{"compound": "diffusion of the pair of substitutional Co and a vacancy on Si sites along the (114)[1-10] symmetric tilt grain boundary in C11b MoSi2", "method": "PBEsol", "remark": "not checked against measurements; may be too low, as the bulk's cell is small", "segregation energy relative to the same defect in bulk MoSi2 (negative = favourable) [eV]": -5.54}
{"compound": "diffusion of the pair of substitutional C and a vacancy on Si sites along the coincidence interface of tetragonal MoSi2(110) with Ta-terminated WC-type TaN(0001)", "system": "matched at 4:9 surface cells, rotated by 0.1°, TaN strained by 2.8% and 2.5%", "method": "RPBE", "remark": "the same calculation in r2SCAN missed its lab check; an idealized interface; may be too low, as the bulk's cell is small", "segregation energy relative to the same defect in bulk MoSi2 (negative = favourable) [eV]": -3.08}